r²SCAN+rVV10 predicts that NbSiSb (space group P4/nmm) has a density of 7.41 g/cm³, an energy above competing phases of -40 meV/atom, a cohesive energy of 5.29 eV/atom and a states at Fermi level of 0.16 per eV per atom. DFT (r2SCAN) gives K₂Li₃InO₄ (space group Ibam) a calculated least direct gap of 3.31 eV.